Computed values

Q: What does r2SCAN+rVV10 give for AlInN2(100) [wurtzite (11-20)] on a Si(110) substrate?
A: The work of separation is 2.48 J/m^2, the shortest nearest-neighbour distance across the interface is 1.73 Å and the interface dipole potential step ΔV is -1.01 eV.

Q: What does r2SCAN+rVV10 give for a stack of two ZrSe2 monolayers?
A: The interfacial normal stiffness is 60.1 GPa/nm, the tangential stiffness is 17.4 GPa/nm and the van der Waals gap (nucleus to nucleus) is 3.06 Å.

Task: estimate the r2SCAN+rVV10 result for Mo(111) on a Ti2O3(0001) substrate.
Answer: work of separation 2.79 J/m^2, shortest nearest-neighbour distance across the interface 2.15 Å and CPD 0.483 eV

Q: What does r2SCAN+rVV10 give for In(101) on an IrGe(001) substrate?
A: The work of separation is 1.91 J/m^2, the shortest nearest-neighbour distance across the interface is 2.68 Å and the CPD is -0.832 eV.

Q: What does r2SCAN+rVV10 give for TiCoSb(110) on a CuGaS2(110) substrate?
A: The work of separation is 1.61 J/m^2, the shortest nearest-neighbour distance across the interface is 2.28 Å and the interface dipole potential step ΔV is -0.904 eV.

Task: estimate the r2SCAN+rVV10 result for P42/mnm RuO2(110) on P-6m2 MoP(10-10), fit 2.
Answer: work of separation 2.74 J/m^2, shortest nearest-neighbour distance across the interface 1.59 Å and CPD 0.141 eV

Task: estimate the r2SCAN+rVV10 result for monoclinic HfO2(10-1) on a Te2O5(001) substrate.
Answer: work of separation 1.29 J/m^2, shortest nearest-neighbour distance across the interface 1.94 Å and interface dipole potential step ΔV -1.35 eV

Q: What does r2SCAN+rVV10 give for MgAu(110) on a MgO(100) substrate, lattice match 2?
A: The shortest nearest-neighbour distance across the interface is 2.13 Å and the interface dipole potential step ΔV is 1.30 eV.

Q: What does r²SCAN give for the (011) surface of CuCdGaS3 [C2221]?
A: The E_vac − E_VBM is 5.48 eV.

Task: estimate the r²SCAN result for CrTi on amorphous Al2O3 (remark: a learned potential made the glass; this method failed a lab check: effective work function on HfO₂).
Answer: effective work function (EWF) 3.70 eV

Task: estimate the r2SCAN+rVV10 with HSE06 band edges result for the AlWO4(20-1)/TiO2(110) (P4_2/mnm) interface.
Answer: VBM of AlWO4 relative to TiO2 0.780 eV and CBM of AlWO4 relative to TiO2 -0.265 eV

Q: What does r2SCAN+rVV10 give for NbAs(101) on a RbSmS2(10-14) substrate, lattice match 3?
A: The shortest nearest-neighbour distance across the interface is 2.46 Å and the interface dipole potential step ΔV is 1.81 eV.

Q: What does r2SCAN+rVV10 with HSE06 band edges give for Ru(0001) on TiO2-ended SrTiO3(001) (cubic perovskite structure)?
A: The electron injection barrier is 0.352 eV.

Q: What does r²SCAN give for Fe5Ni [Cmmm]?
A: The bulk elastic modulus is 185 GPa.

Task: estimate the r2SCAN+rVV10 result for Mg(0001) on a BeO(10-10) substrate, lattice match 3 (remark: this method failed a lab check: work of separation).
Answer: work of separation 0.550 J/m^2

Task: estimate the r2SCAN+rVV10 result for LaCu2(10-10) on a PbZrO3(100) substrate (remark: this method failed a lab check: work of separation).
Answer: work of separation 1.93 J/m^2

Task: estimate the r2SCAN+rVV10 result for RbO(011) on a SiC2N4(111) substrate.
Answer: shortest nearest-neighbour distance across the interface 1.64 Å and interface dipole potential step ΔV -2.66 eV

Task: estimate the r²SCAN result for an amorphous SiO2/HfO2 stack with an oxide layer whose cations are 75% boron and 25% scandium (remark: a learned potential made the glass).
Answer: threshold voltage shift -0.235 V, change in thickness on adding the layer 2.15 Å and energy difference ΔE per cation relative to the parent oxide crystal 0.131 eV

Q: What does r2SCAN+rVV10 give for Nb5Se4(100) on a Cs(110) substrate?
A: The work of separation is 0.468 J/m^2, the shortest nearest-neighbour distance across the interface is 3.40 Å and the CPD is 1.91 eV.

Task: estimate the r2SCAN+rVV10 result for Sr(0001) on a RuAl(110) substrate.
Answer: work of separation 2.20 J/m^2, shortest nearest-neighbour distance across the interface 2.81 Å and CPD -1.99 eV

Task: estimate the r2SCAN+rVV10 result for CuTe(001) on a B6O(10-11) substrate (remark: this method failed a lab check: work of separation).
Answer: work of separation 1.57 J/m^2

Task: estimate the r2SCAN+rVV10 with HSE06 band edges result for P4/mmm TiAl(110) on F-43m GaAs(100) (remark: this method failed a lab check: a barrier's change between two metals on one substrate).
Answer: electron injection barrier 1.15 eV and hole injection barrier 0.156 eV

Task: estimate the r2SCAN+rVV10 result for Fm-3m GeTe(110) on R-3m NaYS2(10-14).
Answer: work of separation 0.431 J/m^2, shortest nearest-neighbour distance across the interface 2.52 Å and interface dipole potential step ΔV 0.560 eV

Q: What does r2SCAN+rVV10 give for 1L arsenene in contact with HfN(100) (remark: the sheet didn't stay whole)?
A: The work of adhesion W_adh for rigid separation is 1.84 J/m^2, the monolayer–substrate separation is 2.83 Å, the WF of the contact is 2.30 eV and the vacuum-level shift ΔE_vac upon sheet adsorption is 1.62 eV.

Task: estimate the r²SCAN result for Zr2CdIn3 [Cmmm].
Answer: cell volume per atom 21.8 Å3/atom

Task: estimate the r2SCAN+rVV10 result for BAs(110) on a rhombohedral Al2O3(01-12) substrate.
Answer: work of separation 1.12 J/m^2, shortest nearest-neighbour distance across the interface 1.50 Å and interface dipole potential step ΔV 1.91 eV

Task: estimate the r2SCAN+rVV10 with HSE06 band edges result for a MoP(10-11)/HfSiO4(100) Schottky contact (remark: this method failed a lab check: a barrier's change between two metals on one substrate).
Answer: electron injection barrier 2.76 eV and hole injection barrier 4.53 eV

Q: What does HSE06 with spin-orbit coupling where it matters, at 300 K give for Ba2Zn3As2O2 [I4/mmm]?
A: The HSE06 hole DOS mass is 0.53 mₑ.

Q: What does r2SCAN+rVV10 give for ordered Ta0.25Nb0.75Te2 [P-6m2]?
A: The G is 22 GPa and the E is 54 GPa.

Q: What does r2SCAN+rVV10 with HSE06 band edges give for Fm-3m HfN(100) on I-42m Cu2ZnGeS4(001) (remark: this method failed a lab check: a barrier's change between two metals on one substrate)?
A: The electron injection barrier is 1.02 eV and the hole injection barrier is 0.638 eV.

Q: What does HSE06 + SOC give for the ZnS–ZnS0.5Te0.5 heterointerface, strained to ZnS0.75Te0.25 (001)?
A: The CBM of ZnS0.5Te0.5 relative to ZnS is 0.183 eV, the VBM of ZnS relative to ZnS0.5Te0.5 is -1.30 eV, the theoretical bandgap of ZnS is 3.12 eV and the theoretical bandgap of ZnS0.5Te0.5 is 2.01 eV.

Task: estimate the HSE06 + SOC result for the In0.5625Ga0.4375As0.25P0.75–In0.25Al0.1875Ga0.5625As heterointerface, strained to GaAs (001).
Answer: CBM of In0.25Al0.1875Ga0.5625As relative to In0.5625Ga0.4375As0.25P0.75 0.0135 eV, VBM of In0.5625Ga0.4375As0.25P0.75 relative to In0.25Al0.1875Ga0.5625As -0.273 eV, theoretical bandgap of In0.5625Ga0.4375As0.25P0.75 1.52 eV and theoretical bandgap of In0.25Al0.1875Ga0.5625As 1.26 eV